[r²SCAN-D4//ωB97X-D3(BJ)] gas-phase ion-pair formation e⁻ + SiCl3(dmae) → SiCl2(dmae)⁺ + Cl⁻ + e⁻, dmae: 2-dimethylaminoethoxo (remark: not checked against measurements): thermochemical onset at 0 K = 5.78 eV
[B2GP-PLYP-D3(BJ)//ωB97X-D3(BJ)] gas-phase dissociative ionization e⁻ + MoCl(PMe3)2 → MoCl(PMe3)⁺ + PMe3 + 2 e⁻ (remark: not checked against measurements): thermochemical onset at 0 K = 7.59 eV